LiCe3SiS7 (P63): calculated and measured properties

Density: calculated: r2SCAN meta-GGA 4.29 g/cm³ | expt.: 4.338 g/cm³ (hexagonal, calculated from lattice parameters)